First-principles data

We ran DFT (r2SCAN) on the (001) surface of Ge [P43212] (7.2 Å film, hydrogen-capped) and found that its CBM depth below vacuum is 3.65 eV.
When the (100) surface of Ga5P2As3 [Imm2] (7.9 Å film) is calculated with DFT (PBEsol), the CBM depth below vacuum is 4.11 eV.
Measurements on ZnGeAs2 (chalcopyrite, I-42d) find an electron affinity of 4.2 eV. We ran DFT (PBE) on the (11-20) surface of ZnGeAs2 [R3m] (4.0 Å film) and found that its CBM depth below vacuum is 4.33 eV.
We ran DFT (LDA) on a sheet of BaPbSn2F8 [C2/m] (1 layer) and found that its CBM depth below vacuum is 1.96 eV.